Formula; Symmetry; System; Functional; Energy of cleavage [J m-2]
HfSSe; P3m1; sheet, 1 layer; optB88-vdW; 0.36
1T-PtSe2; P-3m1; sheet, 2 layers; rev-vdW-DF2; 0.43